crystal & symmetry & case & theory & remark & result \\
\hline
tetragonal AlTaO$_{4}$ & I4$_{1}$md & $\mathrm{F_{O}}$ defect, on the 8b lattice site at 0, 0.2, 0.25 & r²SCAN with HSE06 band edges & further charges may be stable & E$_{ZPL}$ (hole capture, initial charge 0) 3.52 eV; Franck–Condon relaxation energy on hole trapping by the 0 charge state 1.07 eV; average phonon energy for hole capture in charge state 0 79 meV; Huang–Rhys factor (lower bound) for hole capture in the 0 charge state 13.6; classical barrier for nonradiative hole capture in charge state 0 1.40 eV; emission peak energy for radiative hole capture in charge state 0 2.45 eV \\
YAG (Y3Al5O12) & Ia-3d & Zr on Y's site & HSE & - & E$_{ZPL}$ (hole capture, initial charge 0) 4.95 eV; Franck–Condon relaxation energy on hole trapping by the 0 charge state 0.99 eV; average phonon energy for hole capture in charge state 0 74 meV; Huang–Rhys factor (lower bound) for hole capture in the 0 charge state 13.4; classical barrier for nonradiative hole capture in charge state 0 3.96 eV; emission peak energy for radiative hole capture in charge state 0 3.96 eV \\
tetragonal FeGa$_{3}$ & P4$_{2}$/mnm & $\mathrm{Sn_{Ga}}$ defect, crystallographic position 8j, x/a = 0.34, y/b = 0.34, z/c = 0.26 & r²SCAN with HSE06 band edges & - & E$_{ZPL}$ (hole capture, initial charge 0) 0.66 eV; Franck–Condon relaxation energy on hole trapping by the 0 charge state 0.10 eV; emission peak energy for radiative hole capture in charge state 0 0.56 eV; emission linewidth at room temperature for hole capture by the 0 charge state 0.17 eV \\
β-K$_{2}$CO$_{3}$ & C2/c & $\mathrm{Cu_{i}}$ defect & r²SCAN with HSE06 band edges & - & E$_{ZPL}$ (hole capture, initial charge -1) 3.55 eV; Franck–Condon relaxation energy on hole trapping by the -1 charge state 1.28 eV; average phonon energy for hole capture in charge state -1 38 meV; Huang–Rhys factor (lower bound) for hole capture in the -1 charge state 33.7; classical barrier for nonradiative hole capture in charge state -1 1.01 eV; emission peak energy for radiative hole capture in charge state -1 2.27 eV \\
orthorhombic Ga$_{4}$SnO$_{7}$ & Pmn2$_{1}$ & $\mathrm{Ga_{Sn}}$ defect & r²SCAN with HSE06 band edges & - & E$_{ZPL}$ (hole capture, initial charge -1) 2.51 eV; Franck–Condon relaxation energy on hole trapping by the -1 charge state 1.27 eV; average phonon energy for hole capture in charge state -1 44 meV; Huang–Rhys factor (lower bound) for hole capture in the -1 charge state 28.5; classical barrier for nonradiative hole capture in charge state -1 0.30 eV; emission peak energy for radiative hole capture in charge state -1 1.24 eV \\
hexagonal RbZnBe$_{3}$F$_{9}$ & P$\bar{6}$c2 & $\mathrm{H_{i}}$ defect & r²SCAN with HSE06 band edges & further charges may be stable & E$_{ZPL}$ (hole capture, initial charge -1) 5.91 eV; Franck–Condon relaxation energy on hole trapping by the -1 charge state 3.31 eV; average phonon energy for hole capture in charge state -1 69 meV; Huang–Rhys factor (lower bound) for hole capture in the -1 charge state 47.8; classical barrier for nonradiative hole capture in charge state -1 0.51 eV; emission peak energy for radiative hole capture in charge state -1 2.60 eV \\
BaThBr6 & Pmma & Ba on Th's site & r²SCAN+rVV10 with HSE06 band edges & further charges may be stable & ZPL energy for electron capture by the -1 charge state 2.88 eV; E$_{rel}$ (e⁻ capture at q = -1) 0.90 eV; average phonon energy ⟨ħω⟩ for electron trapping at a defect of charge -1 19 meV; lower bound on the Huang–Rhys factor S for electron capture in charge state -1 47.1; classical barrier for electron capture by multiphonon emission at a center of charge -1 1.10 eV; peak photon energy emitted if electron capture by the -1 charge state is radiative 1.98 eV \\
PbB4O7 & Pmn21 & Cl on O's site, site 2a at 0 0.76 0.39 & r²SCAN with HSE06 band edges & further charges may be stable & E$_{ZPL}$ (hole capture, initial charge 0) 5.17 eV; Franck–Condon relaxation energy on hole trapping by the 0 charge state 1.12 eV; average phonon energy for hole capture in charge state 0 68 meV; Huang–Rhys factor (lower bound) for hole capture in the 0 charge state 16.4; classical barrier for nonradiative hole capture in charge state 0 3.68 eV; emission peak energy for radiative hole capture in charge state 0 4.05 eV \\